Calculated properties

formula; symmetry; functional; θD from elastic constants [K]
Sr2Zr3O8; C2/m; MACE-MPA-0 (machine-learned potential); 375.3
Nb₂TiSrO₈; C2/m, No. 12; HSE12s; 379.6
Zr₃B₄; Immm, No. 71; HSE; 785.6
Bi₂BaS₃O₃; Cm, No. 8; GGA-PBEsol; 204.5
InNaS₂; P3̄m1, No. 164; GGA-PBEsol; 313.3
PtCuGa2; I-4m2; GGA-PBEsol; 236.4
InScSe₂; R3̄m, No. 166; r²SCAN; 255.1
Ca₂GeS₃; P3̄m1, No. 164; GGA-PBEsol; 429.0
ScPt2Si2; C2/m; HSE; 344.4
Ga₃ScO₆; P6̄m2, No. 187; GGA-PBEsol; 476.1
ZnMg₂N₂; C2/m, No. 12; GGA-PBEsol; 482.5
PbAuNi₂; P4/mmm, No. 123; GGA-PBEsol; 228.4
InAl₄NPAs₃; Cm, No. 8; PET-MAD-S 1.6 (machine-learned potential); 411.9
Rh2CuAl; P4/mmm; GGA-PBEsol; 432.8
Pb₂Hf; Cmcm, No. 63; HSE; 171.9
Na2TlBiBr6; R3; GGA-PBEsol; 107.5
SnSr₃BaGe₃; Pmm2, No. 25; GGA-PBEsol; 232.0
NaTlSeS2; Cc; PET-MAD-S 1.6 (machine-learned potential); 159.7
Sr3S2Se; P-3m1; GGA-PBEsol; 309.2
MoW₂Nb₃; P2/m, No. 10; GGA-PBEsol; 350.4
Zn₂SeTe; P3m1, No. 156; GGA-PBEsol; 241.7
CuMgCsSe₂; Cmme, No. 67; GGA-PBEsol; 173.3
ZnSnSeTe; Pm, No. 6; r²SCAN; 164.3
ZrCuPdAl; F-43m; GGA-PBEsol; 291.8
Zn₆SeTe₅; P4̄m2, No. 115; GGA-PBEsol; 230.8
InAgZr₂; P4/mmm, No. 123; GGA-PBEsol; 289.0
Al₃In₂As₃Sb₂; Imm2, No. 44; SevenNet-0 (machine-learned potential); 220.4
Al₂GaN₂As; P2₁, No. 4; PET-OMAD-S (machine-learned potential); 559.6
Ag₄PtCu; C2/m, No. 12; HSE; 229.9
PtPd₂K₂Te₄; C2/m, No. 12; PET-OMAD-S (machine-learned potential); 106.5
MgHgZn2S4; P-4m2; GGA-PBEsol; 270.6
Cu₂NiCa; R3m, No. 160; GGA-PBEsol; 318.6